Computed values

1. Y3FeC4 [Immm]: r2SCAN meta-GGA atomic volume 13.8 Å^3/atom
2. ThNiAl4Si2 [P4/mmm]: r2SCAN meta-GGA reflectance at a wavelength of 450 nm 57 %, reflectance at a wavelength of 550 nm 59 %, reflectance at a wavelength of 633 nm 55 %, reflectance at a wavelength of 650 nm 56 %
3. C₁₂H₁₆Fe₂N₄O₂S₂ [No. 9]: r2SCAN+rVV10 formation enthalpy -0.10 eV atom⁻¹
4. C₁₂H₁₆Cl₃N₈Ru [No. 15]: r2SCAN+rVV10 1s orbital population per H atom (occupied states) 0.6, DOS-weighted average of E − E_VBM over occupied H 1s states -8.11 eV, 3p orbital population per Cl atom (occupied states) 5.6, DOS-weighted average of E − E_VBM over occupied Cl 3p states -2.71 eV
5. ScCu2Si [Cmcm]: r2SCAN meta-GGA density of electronic states at ε_F 0.39 per eV per atom
6. V₄Cr₂Mn₃ [No. 164]: r2SCAN meta-GGA average volume of vanadium atoms by Bader partitioning 11.4 Å3, average volume of chromium atoms by Bader partitioning 13.5 Å3, average volume of manganese atoms by Bader partitioning 14.6 Å3
7. LaAg8Te6 [R-3]: r2SCAN+rVV10 average volume of silver atoms by Bader partitioning 20.0 Å3, average volume of lanthanum atoms by Bader partitioning 22.7 Å3, average volume of tellurium atoms by Bader partitioning 35.1 Å3
8. C₁₆H₃₀N₄O₂S₂ [No. 2]: r2SCAN+rVV10 calculated energy gap 2.93 eV
9. TiTaAu₄ [No. 123]: r2SCAN meta-GGA Ti-projected spin moment magnitude from a calculation with spin-orbit coupling 0.75 μ_B, net spin magnetisation including spin-orbit coupling 1.00 μB per formula unit
10. U2IrC2 [I4/mmm]: r2SCAN meta-GGA lightness in the CIE L*a*b* color space 76, redness (a*) 1, CIE 1976 b* coordinate 0.00, CIELAB chroma 1
11. Gd₃Co₁₁B₄ [No. 191]: r2SCAN meta-GGA orbital-resolved DOS at E_F for Gd 5d (eV⁻¹ per Gd atom) 0.24, orbital-resolved DOS at E_F for Gd 4f (eV⁻¹ per Gd atom) 0.031, orbital-resolved DOS at E_F for Co 3d (eV⁻¹ per Co atom) 0.75, orbital-resolved DOS at E_F for B 2p (eV⁻¹ per B atom) 0.19
12. La₂TiIr₃P₄ [No. 115]: r2SCAN meta-GGA average interband contribution to Im(ε) in the 800–2500 nm range 29